Calculated properties

[r2SCAN meta-GGA] an extra Au atom in amorphous La2O3, Fermi level at mid-gap (remark: not checked against measurements; a learned potential made the glass): thermodynamically stable charge state = 1 e
[BEEF-vdW on rev-vdW-DF2 geometries] (111) face of bare gold, ordered monolayer of the carboxylic acid C8H8O2 (R-COOH → RCOO* + ½ H2, R = benzyl), coverage 4.58 molecules nm⁻², 2 per surface cell (remark: not checked against measurements; without the herringbone reconstruction): energy of reaction per attached molecule starting from the unfunctionalised substrate and the gas (negative if downhill) = 0.32 eV, Φ_bare = 5.38 eV
[r²SCAN+rVV10] β-Si3N4(0001) with 6.0 NH2 and 6.0 NH per nm², band of the rock of CH3 bonded to C (mixed with the C-C stretch of CH3 bonded to C; the 3rd highest in wavenumber of 4 such; 4 modes per cell) at the reacting site after the step N-H* + Mo(NtBu)2(NMe2)2 → N-Mo(NtBu)2(NMe2)* + HNMe2, 1.5 nm² cell (remark: such values missed their lab check in r2SCAN+rVV10; the product may have lower forms): intensity-weighted ⟨ν̃_harm⟩ = 923 cm⁻¹, ν̃_harm with H replaced by ²H = 740 cm⁻¹
[harmonic transition-state theory on optB88-vdW//rev-vdW-DF2] elementary step CH3CH(CH3)NC(CH3)N* → CH3C(CH3)NC(CH3)N* + H* over Al/Ni-terminated NiAl(110) with 12.8 Al adatoms per nm², 0.94 nm² surface supercell (remark: the same calculation in rev-vdW-DF2 missed its lab check on clean surfaces' barriers; the surface itself rearranges): log10 k_fwd (s⁻¹) at 200 °C = -2.1, log10 k_fwd (s⁻¹) at 300 °C = 0.5, log10 k_fwd (s⁻¹) at 400 °C = 2.3, log10 of the reverse rate constant in s⁻¹ at 300 °C, per site at unit coverages = 9.4
[ωB97M-V/SMD//B3LYP-D4 with no outer waters] Y(H2PO4)2(H2O)6⁺ (aq), square antiprismatic, singlet, ligand bound by 2 phosphoryl O, protonated at phosphoryl O ×4; ligand, in any protonation state: phosphate: IAO partial charge of Y = 1.43 e, mean q_IAO per H2PO4 ligand = -0.66 e, mean IAO fragment charge per aquo ligand = 0.15 e, maximum hydrogen IAO charge = 0.440 e
[r²SCAN with half a core hole] a-In-Zn-O (cation ratio In:Zn = 1:5), O atom (of a hydroxyl; neighbours Zn at 1.97 Å (which has 4 O), Zn at 2.01 Å (4 O), Zn at 2.02 Å (4 O); H at 1.032 Å; 1.03 Å from the defect) at interstitial H (charge +1; as a hydroxyl; nearest metals Zn at 2.3 Å, Zn at 2.3 Å, Zn at 2.6 Å, Zn at 2.6 Å and Zn at 2.7 Å), spectrum broadened by 1 eV, photon energies calibrated using the experimental ZnO peak (remark: such values missed their lab check; a learned potential made the glass): E_onset (O K-edge, σ = 0.25 Mb) = 533.69 eV, center of mass of the O K-edge XAS spectrum between 528 and 548 eV = 540.49 eV, location of the 1st of 2 maxima in the O K-edge absorption cross-section = 538.7 eV, E_peak (O K-edge XAS, 2nd of 2 peaks) = 542.0 eV
[r²SCAN+rVV10] a free-standing (101) film of 8 cation layers cut from polar orthorhombic (Pca21) ZrO2, polar axis c, with 1 × (OH⁻ added on the positive face and H⁺ added on the negative face) per 37 Å² cell (remark: not checked against measurements; the bare film is only metastable): H2O adsorption energy per pair of charges placed on the faces, relative to the clean slab (negative if exothermic) = -3.451 eV
[RPBE on r²SCAN+rVV10 geometries] ferroelectric o-phase (Pca21) Hf0.5Zr0.5O2 (001) layer between two grounded N-terminated TiN (111) contacts, 8 cation planes thick, ordered alloy, rock-salt TiN strained to fit the film, abrupt single-domain model, polarization counted from cubic fluorite, with 1 O added for each outermost cation at its top interface, at the top electrode (remark: the same calculation in r2SCAN+rVV10 missed its lab check; an electrode reconstructed; sensitive to spin; includes any change in the interface's bonding): Φn(P away from electrode) − Φn(P toward electrode) = 1.39 eV
[PBEsol ΔSCF on r²SCAN+rVV10 geometries] structurally distorted (100)-oriented cubic TaN with a bare surface, F atom (bonded to W, and to Ta of the surface; F-W 2.02 Å, F-surface Ta 2.33 Å) of intact adsorbed WF6, areal coverage of 0.65 per square nanometer (remark: its lab check passed, but had no case like this; the thin slab distorts; the surface is metastable, as it has a lower form; a lower magnetic state wasn't used; the slab is probably too thin, so it may be 0.4 eV off; a bond of the surface opens): F 1s BE (vs. EF, one-point calibration to experiment) = 684.39 eV
[PBEsol on HSE06 geometries] monoclinic HfO2 (space group P21/c), Al on Hf's site next to Y on Hf's site, charge -1, spin 1/2, about C1 symmetry, nucleus: Hf with 7 O at 2.07 to 2.21 Å, 3.17 Å from the atom with the most spin (remark: this charge is never the stable one): net spin within the atom's Voronoi cell = -0.004 electrons
[RPBE//rev-vdW-DF2] cyclo[C(CH2CH3)(SiI2)CHCHCHCH]* → EtCp* + SiI2* on Co/Si-terminated CoSi2(110): transition-state energy relative to the adsorbed reactant = 0.36 eV
[binary-encounter-Bethe (BEB) theory on G0W0 levels//ωB97X-D3(BJ)] gaseous ZrF(OH)3, name: fluorotrihydroxozirconium (remark: not checked against measurements): total ionization cross section at an incident electron energy of 12 eV = 0.0268 Å², total ionization cross section at an incident electron energy of 15 eV = 1.05 Å², total ionization cross section at an incident electron energy of 20 eV = 3.33 Å², total ionization cross section at an incident electron energy of 30 eV = 6.71 Å², total ionization cross section at an incident electron energy of 50 eV = 10.1 Å², total ionization cross section at an incident electron energy of 70 eV = 11.3 Å²
[r²SCAN-D4/SMD//B3LYP-D4 with no outer waters] aqueous conversion of [Hf(C2H5O2)(OH)(H2O)6]²⁺ (dodecahedral, singlet, ligand bound by 1 alcohol O, protonated at alcohol O) to [Hf(C2H5O2)(OH)(H2O)5]²⁺ (pentagonal bipyramidal, singlet, ligand bound by 1 alcohol O, protonated at alcohol O), balanced by liquid water; ligand, in any protonation state: ethylene glycol (remark: not checked against measurements): standard free energy change ΔG° at 25 °C = -7.6 kJ/mol
[RPBE on r²SCAN geometries] cubic TaC (space group Fm-3m, cubic), vacancy-mediated migration of Fe, Ta-substitutional, in a pair with V_Ta, rich limits at Δμi = 0 or zero vacancy formation energy, whichever is reached first, without other compounds (remark: the same calculation in r2SCAN missed its lab check; diffusion in real samples may be far faster): activation energy for diffusion including vacancy formation in the tantalum-rich limit = 6.69 eV, activation energy for diffusion including vacancy formation in the carbon-rich limit = 6.27 eV
[ωB97M-V/C-PCM//B3LYP-D4 with no outer waters and a literature proton hydration energy] acid dissociation [La(C2H6O7P2)(H2O)6]⁺(aq) ⇌ [La(C2H5O7P2)(H2O)5](aq) + H2O + H⁺(aq), ligand, in any protonation state: 1-hydroxyethane-1,1-diphosphonate (remark: the same calculation in ωB97M-V/SMD missed its lab check): pKa value at 25 °C = 4.9
[DFT-LDA] an α-In2Se3-type monolayer of Ga2Se2Te (Se-Ga-Te-Ga-Se from the bottom), in a form with sixfold metals and the middle anion off-centre, on its own relaxed lattice (remark: not checked against measurements; rough, as the gap is nearly or fully closed; the gap closes away from the polar form, so it's sensitive to the k-mesh; the polar form is unstable): relative energy (polar phase set to zero) = -20.06 meV per 5-atom cell
[HISS] chlorine interstitial defect in a-In-Ga-O, In/Ga = 1/2, at a site where it relaxes in charge state -1 to a chloride ion with Cl–In bond lengths of 2.56, 2.56 and 2.73 Å, Fermi level at the CBM, relative to ½Cl2 (remark: a learned potential made the glass; not checked against measurements; one site in one model; includes a lasting rearrangement of the glass): energy required to form the defect in charge state -1 = -1.00 eV
[rev-vdW-DF2//r²SCAN+rVV10] otherwise clean InP(110), reaction H* + H* → H2(g) (recombinative desorption) at two bonded surface atoms (In-H and P-H), 1.47 nm² cell (remark: r2SCAN+rVV10 missed its lab check on barriers; a higher saddle may lie on the way): energy barrier = 1.58 eV, reverse barrier from the adsorbed products = 1.48 eV
[HSE06-D3(BJ)//r²SCAN+rVV10] H-terminated Ge(100)-(2×1) (one H per dimer atom), etch step (*Ge)2(*GeH)GeF + HF(g) + H2O(g) → (*Ge)2GeF2 + *GeH2 + H2O(g) (HF breaking the Ge-Ge dimer bond, with H2O as the proton's relay), 1.28 nm² supercell (remark: not checked against measurements): energy change on co-adsorbing the two unreacted molecules (negative means bound) = -0.98 eV
[rev-vdW-DF2] gaseous In2(tmeda)(Me)6, from the solid, SG P21/c, 2 formula units in the primitive cell, packing transferred from the Ga analogue (hypothetical): lowest harmonic vibrational wavenumber = 8 cm⁻¹
[harmonic transition-state theory on optB88-vdW//rev-vdW-DF2] cyclo[CH(SiI3)CHCHCHCH]* → Cp(ads) + SiI3* on the Si-terminated (110) surface of Mo5Si3 (remark: the same calculation in rev-vdW-DF2 missed its lab check on barriers; the barrier may be far too high, as the path may not begin at the reactant's lowest pose; DFT didn't follow the whole path): log10 k_fwd (s⁻¹) at 200 °C = 6.0, log10 k_fwd (s⁻¹) at 300 °C = 7.6, log10 k_fwd (s⁻¹) at 400 °C = 8.6, log10 of the reverse rate constant in s⁻¹ at 300 °C, per site at unit coverages = 1.3, log10 of the reactive uptake coefficient per gas-surface collision at T = 300 °C = 0.0
[r²SCAN+rVV10] orthorhombic Sb2Se3 (space group Pnma, orthorhombic), interstitial Cl atom (remark: the guest may have taken a host atom's site): Bader charge on Cl for defect charge state q = +3 = -0.61 e, Bader charge on Cl for defect charge state q = +1 = -0.64 e
[DD-PBE0 on HSE06 geometries] alpha-GaN, Re replacing Ga, charge +1, spin 1/2, about Cs symmetry, nucleus: Re with 4 N at 1.93 to 2.04 Å, part of the defect and with the most spin: net spin within the atom's Voronoi cell = 0.725 electrons
[DFT (PBEsol)] Zn_3 on bare β-Mo2N-type tetragonal W2N(001), putative global minimum, unreacted with the surface (remark: the same calculation in r2SCAN+rVV10 missed its lab check; the surface is metastable, as it has a lower form): energy gain per atom on clustering of isolated adatoms (positive if clustering is favorable) = -0.08 eV, energy required to detach a single atom from the cluster onto the bare surface as an isolated adatom = 0.34 eV, energy per atom relative to the bulk metal = -0.35 eV, Eb = (E_slab + n E_atom − E_cluster/slab)/n = 1.93 eV